Simulation summary

monoclinic ZrO2 in P21/c, Os on Zr's site, charge 0, spin 1, about C1 symmetry, nucleus: O with 1 Os at 2.04 Å and 2 Zr at 2.11 to 2.18 Å, 2.04 Å from the atom with the most spin by PBEsol on HSE06 geometries => isotropic ¹⁷O hyperfine constant A_iso -0.43 MHz, anisotropic ¹⁷O hyperfine coupling constant b (A∥ = a + 2b) -5.12 MHz, ¹⁷O NQCC -4.33 MHz, net unpaired spin inside the atomic Voronoi polyhedron 0.075 electrons
monoclinic HfO2, Si-for-Hf substitution paired with a Ti-for-Hf substitution (Si_Hf–Ti_Hf), charge -1, spin 1/2, about C1 symmetry, nucleus: O with 1 Si at 1.65 Å, 1 Ti at 2.02 Å and 1 Hf at 2.08 Å, 2.02 Å from the atom with the most spin by DD-PBE0 on HSE06 geometries => isotropic ¹⁷O hyperfine constant A_iso 2.64 MHz, anisotropic ¹⁷O hyperfine coupling constant b (A∥ = a + 2b) -1.16 MHz, ¹⁷O NQCC 2.00 MHz, net unpaired spin inside the atomic Voronoi polyhedron 0.007 electrons